Simulation summary

Q: What does HSE06-D3(BJ)//r2SCAN+rVV10 give for the reaction O-H* + Ru(EtCp)2 → O-Ru(EtCp)* + EtCpH (Ru(EtCp)2 = bis(ethylcyclopentadienyl)ruthenium) at a full inhibitor layer of butanoic acid (bound by nPrCOOH + OH* → C4H7O2* + H2O; 3.4 per nm²), less one molecule per cell, on a-SiO2 slab with 4.1 surface OH per nm² (A = 1.45 nm² per cell) (remark: not checked against measurements; an unconfirmed saddle; one patch of a glass that a learned potential made; the slab has a lower form)?
A: The transition-state energy (relative to the separated reactants) is 1.38 eV and the activation barrier (from the adsorbed state) is 2.17 eV.

Task: estimate the HSE06-D3(BJ)//r2SCAN+rVV10 result for the reaction N-H* + RuCp2 → N-Ru(C5H5)* + CpH (RuCp2 = bis(cyclopentadienyl)ruthenium) at a full inhibitor layer of acetic acid (bound by AcOH + NH2* → C2H3O2* + NH3; 4.3 per nm²) on NH2/NH-terminated amorphous Si3N4 (4.3 NH2/nm², 4.3 NH/nm²) (A = 1.16 nm² per cell) (remark: not checked against measurements; its edge-sharing tetrahedra may be unusually reactive; one patch of a glass that a learned potential made; the slab has a lower form).
Answer: transition-state energy (relative to the separated reactants) 2.82 eV, activation barrier (from the adsorbed state) 3.63 eV, shift of the transition-state energy by the inhibitor (inhibited less uninhibited surface, each at its best site) 0.96 eV, reaction energy (from the separated reactants to the adsorbed products) 1.82 eV and reaction energy (from the separated reactants to the separated products) 3.04 eV

Task: estimate the r2SCAN on r2SCAN+rVV10 geometries result for the reaction Si-CH3 + HF → Si-F + CH4 of one molecule with one Si-CH3 bond in hydrogenated amorphous silicon carbide (SiC:H) with 42% H (modelled as Si40C44H60) (at one 1.88 Å bond picked for a low transition state, with the attacked Si bonded to 2 C and 2 Si, and the leaving C to 3 H and 1 Si at angles of 108°, 109° and 114° to the bond) (remark: barely checked against measurements; the glass is a bond-switching model; probably about 0.2 eV too low, to judge by coupled cluster on molecules).
Answer: transition-state energy (relative to the free gas and the empty glass) 1.34 eV and activation barrier (from the molecule's lowest state beside the bond) 1.43 eV

Q: What does r2SCAN+rVV10 give for the reaction C5H13O2Si* + H2 → C5H14O2Si + H* at a full inhibitor layer of trimethoxy(propyl)silane (bound by Si(nPr)(OMe)3 → SiC5H13O2* + CH3O*; 1.7 per nm²) on clean (100)-oriented TiN surface (A = 1.78 nm² per cell) (remark: this method missed its lab check on layers' densities and losses; a higher saddle may lie on the way)?
A: The transition-state energy (relative to the separated reactants) is 1.68 eV.

Q: What does rev-vdW-DF2//r2SCAN+rVV10 give for the reaction [C2H3O2]* + HfCp(NMe2)3 → NMe2* + [C2H3O2]Hf(C5H5)(NMe2)2* (HfCp(NMe2)3 = (cyclopentadienyl)tris(dimethylamido)hafnium) at a full inhibitor layer of acetic acid (bound by AcOH + OH* → C2H3O2* + H2O; 6.7 per nm²), less one molecule per cell, on a-HfO2 slab with 6.7 surface OH per nm² (A = 1.19 nm² per cell) (remark: not checked against measurements; one patch of a glass that a learned potential made)?
A: The transition-state energy (relative to the separated reactants) is 2.00 eV, the activation barrier (from the adsorbed state) is 2.70 eV and the reaction energy (from the separated reactants to the adsorbed products) is 1.41 eV.

Task: estimate the HSE06-D3(BJ)//r2SCAN+rVV10 result for the reaction O-H* + MoCl5 → O-MoCl4* + HCl on monoclinic ZrO2(-111), hydroxylated (4.5 bridging OH per nm²) (A = 1.33 nm² per cell) (remark: r2SCAN+rVV10 missed its lab check on barriers; a lower path may exist).
Answer: transition-state energy (relative to the separated reactants) -2.44 eV

Task: estimate the rev-vdW-DF2 on r2SCAN+rVV10 geometries result for the reaction Si-N + H2O → Si-OH + H-N of one molecule with one Si-N bond in a-SiOCN containing 11 at.% H (Si40O40N18C10H14 cell) (mean of representative bonds, n = 3) (remark: barely checked against measurements; the glass is a bond-switching model; probably about 0.2 eV too low, to judge by coupled cluster on molecules; at some sites the attacked bond doesn't fully break; at some sites it includes a lasting rearrangement of the glass; at some sites a higher saddle may lie on the way).
Answer: transition-state energy (relative to the free gas and the empty glass) 1.39 eV

Task: estimate the r2SCAN+rVV10 result for the reaction Hf(NMe2)4 → C8H23HfN4* + H* (by C-H scission; Hf(NMe2)4 = tetrakis(dimethylamido)hafnium) at a full inhibitor layer of 3-hexyne (bound by hexyne → C6H9* + ½ H2; 3.4 per nm²), less one molecule per cell, on bare W(110) slab (A = 1.48 nm² per cell) (remark: not checked against measurements).
Answer: transition-state energy (relative to the separated reactants) -0.18 eV, activation barrier (from the adsorbed state) 0.71 eV, shift of the transition-state energy by the inhibitor (inhibited less uninhibited surface, each at its best site) 3.44 eV and reaction energy (from the separated reactants to the adsorbed products) -0.93 eV

Task: estimate the optB88-vdW//r2SCAN+rVV10 result for the reaction Ru(tmm)(CO)3 → C7H5O3Ru* + H* (by C-H scission; Ru(tmm)(CO)3 = tricarbonyl(trimethylenemethane)ruthenium) at a full inhibitor layer of ethanol (bound by EtOH → C2H5O* + ½ H2; 5.7 per nm²) on bare Ru(0001) slab (A = 1.57 nm² per cell) (remark: not checked against measurements; an unconfirmed saddle; the inhibitors move aside, over an unknown barrier).
Answer: transition-state energy (relative to the separated reactants) 0.83 eV, activation barrier (from the adsorbed state) 1.40 eV and shift of the transition-state energy by the inhibitor (inhibited less uninhibited surface, each at its best site) 3.55 eV

Task: estimate the HSE06-D3(BJ)//r2SCAN+rVV10 result for the reaction WF6 → WF5* + F* on amorphous Al2O3 with 7.2 OH per nm² (1.11 nm² cell) (remark: r2SCAN+rVV10 missed its lab check on barriers; a higher saddle may lie on the way; one patch of a glass that a learned potential made; other bonds change too; the saddle may be that of another motion; the slab has a lower form).
Answer: transition-state energy (relative to the separated reactants) -1.50 eV

Q: What does PBE0-D3(BJ) on r2SCAN+rVV10 geometries give for the reaction Si-O + NH3 → Si-NH2 + H-O of one molecule with one Si-O bond in porous organosilicate glass (SiCOH) with two methyl groups to three Si (modelled as Si27C18O45H54) (mean over 3 typical bonds) (remark: barely checked against measurements; the glass is a bond-switching model; probably about 0.2 eV too low, to judge by coupled cluster on molecules)?
A: The transition-state energy (relative to the free gas and the empty glass) is 1.62 eV and the activation barrier (from the molecule's lowest state beside the bond) is 1.76 eV.

Task: estimate the r2SCAN+rVV10 result for the reaction [C4H9S]* + MoCl5 → Cl* + [C4H9S]MoCl4 at a full inhibitor layer of butanethiol (bound by BuSH → C4H9S* + ½ H2; 6.1 per nm²) on bare Cu(111) slab (A = 1.48 nm² per cell) (remark: not checked against measurements; a higher saddle may lie on the way; an inhibitor lifts off the surface, over an unknown barrier; from a constrained structure, not a true saddle; includes a rearrangement of the surface; the top may be a constrained point on the way into the layer).
Answer: transition-state energy (relative to the separated reactants) 0.88 eV